Calculated properties

DFT-r2SCAN run on IrLiGe (P4/nmm) finished: DOS(EF) = 0.21 per eV per atom
DFT-r2SCAN run on Pd6CrMo (P4/mmm) finished: DOS(EF) = 0.41 per eV per atom
DFT-r2SCAN run on Ni2Co (Pm) finished: DOS(EF) = 1.14 per eV per atom
DFT-r2SCAN run on SnZnIrCa (C2/m) finished: DOS(EF) = 0.48 per eV per atom
DFT-r2SCAN run on Ir3Zn5 (I4/mmm) finished: DOS(EF) = 0.25 per eV per atom
DFT-r2SCAN run on In2CuSc3 (P4/mmm) finished: DOS(EF) = 0.55 per eV per atom
DFT-r2SCAN run on Pt8Pd2V (C2/m) finished: DOS(EF) = 1.17 per eV per atom
DFT-r2SCAN run on ZnSc2Se (Cmcm) finished: DOS(EF) = 0.64 per eV per atom
DFT-r2SCAN run on CuRhGe2 (Pmc21) finished: DOS(EF) = 0.28 per eV per atom
DFT-r2SCAN run on NaPtPb2 (Cmcm) finished: DOS(EF) = 0.33 per eV per atom
DFT-r2SCAN run on Ir2TaTiY (I-4m2) finished: DOS(EF) = 0.66 per eV per atom
DFT-r2SCAN run on AuScSi (P-6m2) finished: DOS(EF) = 0.12 per eV per atom
DFT-r2SCAN run on NiLa2PN (P21/m) finished: DOS(EF) = 0.26 per eV per atom
DFT-r2SCAN run on Zn2Ag3Ba2 (Cmcm) finished: DOS(EF) = 0.55 per eV per atom
DFT-r2SCAN run on GaCuNiLa (R3m) finished: DOS(EF) = 0.66 per eV per atom
DFT-r2SCAN run on Sn5Co6B2 (P-62m) finished: DOS(EF) = 0.31 per eV per atom
DFT-r2SCAN run on Al3CuIr2Zr3 (P-62m) finished: DOS(EF) = 0.34 per eV per atom
DFT-r2SCAN run on Hf3C2O (C2/m) finished: DOS(EF) = 0.24 per eV per atom
DFT-r2SCAN run on Al2Fe5W (I4/mmm) finished: DOS(EF) = 0.64 per eV per atom
DFT-r2SCAN run on ordered Ba0.75Sr0.25In (P4/mmm) finished: DOS(EF) = 0.11 per eV per atom
DFT-r2SCAN run on In3Zn3Y2 (Pmmm) finished: DOS(EF) = 0.42 per eV per atom
DFT-r2SCAN run on La4MgAgZn2 (R-3m) finished: DOS(EF) = 0.95 per eV per atom
DFT-r2SCAN run on Al3RhFe2 (P4/mmm) finished: DOS(EF) = 0.41 per eV per atom
DFT-r2SCAN run on Al8Mn4Ho (I4/mmm) finished: DOS(EF) = 0.29 per eV per atom